* tetragonal Ga₂Mn₆N (space group P4/mmm): r²SCAN + SOC magnetocrystalline anisotropy constant -0.74 MJ/m³, MCA energy -0.095 meV per magnetic atom, spin magnetisation 0.72 T
* orthorhombic CrLiSe₄U (space group Imma): r2SCAN meta-GGA Fermi-level density of states 0.031 per eV per atom
* Er6MnBi2 (space group P-62m): r²SCAN+rVV10 elastic shear modulus 36.0 GPa, E-modulus 90.3 GPa, negative ratio of transverse to axial strain 0.25, D_calc 9.99 g/cm^3, inverse volume compressibility 60.2 GPa, universal anisotropy 0.39
* Ho2Al (space group Pnma): r2SCAN meta-GGA width of the energy range where the principal components of Re ε differ in sign 0.00 eV, average interband ε₂ between 800 and 2500 nm 36